Simulation summary

Q: What does SCAN give for hcp Ho in P6₃/mmc, hexagonal (remark: 4f moments left out)?
A: The spin magnetic moment μS on the holmium atom is 0.12 μB.
In the lab, it shows an ordered moment of 9.5 μB (hexagonal, for Ho, neutron diffraction).